Simulation summary

The (100) surface of UNi2P2 in I4/mmm (3.7 Å film) was studied in DFT (PBEsol), where its nearest-neighbor distance averaged over all atoms equals 2.302 angstrom, its vertical distance between the film's topmost and bottommost nuclei equals 2.833 angstrom and its min. internuclear distance equals 2.166 angstrom.
The (10-10) surface of U4ReOsAl6 in P-3m1 (13.6 Å film) was studied in DFT (PBEsol), where its nearest-neighbor distance averaged over all atoms equals 2.576 angstrom, its vertical distance between the film's topmost and bottommost nuclei equals 11.94 angstrom and its min. internuclear distance equals 2.505 angstrom.
Within r2SCAN meta-GGA, the (100) face of Nb5In2 in C2/m (5.0 Å thick film) is found to have a nearest-neighbor distance averaged over all atoms of 2.745 angstrom, a vertical distance between the film's topmost and bottommost nuclei of 3.517 angstrom and a min. internuclear distance of 2.542 angstrom.
The (11-20) face of Au2AgZn in R-3m (7.2 Å thick film) was studied in r2SCAN meta-GGA, where its nearest-neighbor distance averaged over all atoms equals 2.668 angstrom, its vertical distance between the film's topmost and bottommost nuclei equals 5.806 angstrom and its min. internuclear distance equals 2.606 angstrom.
The (001) surface of Mn3CoSi in P213 (6.0 Å film) was studied in DFT (PBEsol) (remark: doubtful), where its nearest-neighbor distance averaged over all atoms equals 2.321 angstrom, its vertical distance between the film's topmost and bottommost nuclei equals 5.447 angstrom and its min. internuclear distance equals 2.191 angstrom.
The (110) face of Sc2IrAg in Fm-3m (4.6 Å thick film) was studied in r2SCAN meta-GGA, where its nearest-neighbor distance averaged over all atoms equals 2.652 angstrom, its vertical distance between the film's topmost and bottommost nuclei equals 2.449 angstrom and its min. internuclear distance equals 2.581 angstrom.
The (110) face of Co2AlSi in P4/mmm (11.4 Å thick film) was studied in DFT (PBEsol), where its nearest-neighbor distance averaged over all atoms equals 2.345 angstrom, its vertical distance between the film's topmost and bottommost nuclei equals 9.877 angstrom and its min. internuclear distance equals 2.243 angstrom.
The (11-20) face of Zr3VIn2C2 in P3m1 (6.5 Å thick film) was studied in r2SCAN meta-GGA, where its nearest-neighbor distance averaged over all atoms equals 2.300 angstrom, its vertical distance between the film's topmost and bottommost nuclei equals 5.069 angstrom and its min. internuclear distance equals 1.903 angstrom.